Computed values

optB88-vdW//rev-vdW-DF2 gives BF₂/Ir(211) (remark: the same calculation in rev-vdW-DF2 missed its lab check) a ΔEf (vs. HF(g), BH₃(g), H₂(g)) of -3.99 eV. optB88-vdW//rev-vdW-DF2 gives CH₃C(O)CHC(CH₂)O on Rh(111) with 15.9 preadsorbed Si atoms per nm² (A = 1.57 nm²) (remark: the same calculation in rev-vdW-DF2 missed its lab check on clean surfaces) a ΔEf (vs. CH₄(g), H₂O(g), H₂(g)) of 4.18 eV. r2SCAN+rVV10//rev-vdW-DF2 predicts that SiH₂Br/Mo(110) (remark: the same calculation in rev-vdW-DF2 missed its lab check; some starts fell apart, so it may be short-lived) has a ΔEf (vs. SiH₄(g), HBr(g), H₂(g)) of -3.27 eV. optB88-vdW//rev-vdW-DF2 predicts that surface-bound Ru(CH₂C(CH)CH₂) on ruthenium (101̄1) (remark: the same calculation in rev-vdW-DF2 missed its lab check) has an E_form (ref. Ru(s), CH₄(g), H₂(g)) of 3.40 eV.